First-principles data

amorphous InGaZnO4 of low density (5.24 g/cm³), O atom (bonded to 2 In, 1 Ga and 1 Zn; 3.32 Å from the defect) at interstitial H (charge -1; as a hydroxyl; nearest metals Ga at 2.5 Å, In at 2.6 Å, In at 2.9 Å, Ga at 2.9 Å and In at 3.0 Å) by r²SCAN (remark: such values missed their lab check; a learned potential made the glass; metals trap two of the electrons, and in HSE06 such forms are almost never as stable as charge +1; includes a lasting rearrangement of the glass) => ¹⁷O QCC (C_Q) 2.22 MHz, η$_{Q}$ 0.22